DFT results

Crystal	Space group	Functional	Remark	Long-wavelength LO phonon frequency ω_LO [cm-1]
YLiF₄	I4₁/a, tetragonal	BLYP	the highest of several in any direction	543
ZrLi₂F₆	P-31m, trigonal	B3LYP	the highest of several in any direction	618